{"formula": "amorphous InGaZnO4 cooled from the melt at 3 K/ps", "case": "Zn atom (bonded to 4 O; 3.53 Å from the defect) at an O vacancy (charge 0; the missing O was bonded to 2 Ga and 2 Zn; nearest metals Ga at 1.5 Å, Zn at 1.8 Å, Zn at 1.9 Å, Ga at 2.4 Å and Zn at 3.5 Å)", "xc": "r²SCAN", "remark": "such values missed their lab check; a learned potential made the glass", "⁶⁷Zn NMR quadrupolar coupling parameter C_Q [MHz]": -31.1, "quadrupolar asymmetry parameter ηQ": 0.84}
{"formula": "amorphous indium gallium zinc oxide with an atomic ratio of In:Ga:Zn = 2:1:3", "case": "Zn atom (bonded to 4 O; 3.69 Å from the defect) at an O vacancy holding one H (charge +1; as H on metal; the missing O was bonded to 2 In, 1 Ga and 1 Zn; nearest metals In at 2.1 Å, In at 2.3 Å, Ga at 2.3 Å, Zn at 3.0 Å and Zn at 3.4 Å)", "xc": "LAK on r²SCAN geometries", "remark": "such values missed their lab check; a learned potential made the glass; the sign means little, as η is near 1", "⁶⁷Zn NMR quadrupolar coupling parameter C_Q [MHz]": 13.3}
{"formula": "amorphous In-Ga-Zn oxide (In:Ga:Zn = 1:3:6)", "case": "Zn atom (bonded to 4 O; 2.29 Å from the defect) at an O vacancy holding one H (charge -1; as H on metal; the missing O was bonded to 1 Ga and 3 Zn; nearest metals Zn at 1.4 Å, Zn at 1.4 Å, Zn at 1.6 Å, Zn at 3.4 Å and Zn at 3.4 Å)", "xc": "r²SCAN", "remark": "such values missed their lab check; a learned potential made the glass; metals trap two of the electrons, and in HSE06 such forms are almost never as stable as charge +1", "⁶⁷Zn NMR quadrupolar coupling parameter C_Q [MHz]": 18.5, "quadrupolar asymmetry parameter ηQ": 0.53}
{"formula": "amorphous indium gallium zinc oxide with an atomic ratio of In:Ga:Zn = 1:1:2", "case": "Zn atom (bonded to 4 O at 1.94 to 1.99 Å), defect-free, quenched sample 2", "xc": "HSE06 on r²SCAN geometries", "remark": "such values missed their lab check; a learned potential made the glass", "⁶⁷Zn NMR quadrupolar coupling parameter C_Q [MHz]": 10.4}
{"formula": "a-In-Zn-O (cation ratio In:Zn = 1:3)", "case": "Zn atom (bonded to 4 O; 2.45 Å from the defect) at an O vacancy holding one H (charge -1; as H on metal; the missing O was bonded to 1 In and 3 Zn; nearest metals Zn at 1.5 Å, Zn at 1.7 Å, Zn at 1.8 Å, Zn at 2.6 Å and Zn at 2.9 Å)", "xc": "LAK on r²SCAN geometries", "remark": "such values missed their lab check; a learned potential made the glass; metals trap two of the electrons, and in HSE06 such forms are almost never as stable as charge +1", "⁶⁷Zn NMR quadrupolar coupling parameter C_Q [MHz]": 10.6}
{"formula": "amorphous indium gallium zinc oxide with an atomic ratio of In:Ga:Zn = 1:1:4", "case": "Zn atom (bonded to 5 O; to 4 O without the defect; 3.85 Å from the defect) at an O vacancy holding two H (charge +2; as one H on metal and a hydroxyl; the missing O was bonded to 2 Ga and 1 Zn; nearest metals Ga at 1.8 Å, Zn at 1.9 Å, Ga at 2.0 Å, Ga at 3.2 Å and Ga at 3.4 Å)", "xc": "LAK on r²SCAN geometries", "remark": "such values missed their lab check; a learned potential made the glass", "⁶⁷Zn NMR quadrupolar coupling parameter C_Q [MHz]": -18.8}